Computed values

tetragonal BaSr₂Ti₂O₇ (I4/mmm) by r2SCAN meta-GGA => rigidity modulus 90 GPa, Young's modulus of elasticity 225 GPa
tetragonal Sr₃Ga₂O₆ (I4/mmm) by r2SCAN meta-GGA => rigidity modulus 61 GPa, Young's modulus of elasticity 158 GPa
tetragonal BaV₄O₉ (P4/n) by r2SCAN+U => rigidity modulus 33 GPa, Young's modulus of elasticity 81 GPa
Ca3P2 (P-3m1) by r2SCAN meta-GGA => rigidity modulus 22 GPa, Young's modulus of elasticity 57 GPa
tetragonal YAgHg₂F₈ (I4/mmm) by r2SCAN meta-GGA => rigidity modulus 22.1 GPa, Young's modulus of elasticity 61.6 GPa
epsilon-titanium hydride by r2SCAN meta-GGA => rigidity modulus 24 GPa, Young's modulus of elasticity 68 GPa
triclinic LiCo(PO₄)(OH) (P1̄) by r2SCAN meta-GGA => rigidity modulus 80 GPa, Young's modulus of elasticity 196 GPa
orthorhombic VCoB₃ (Cmcm) by r2SCAN meta-GGA => rigidity modulus 223 GPa, Young's modulus of elasticity 539 GPa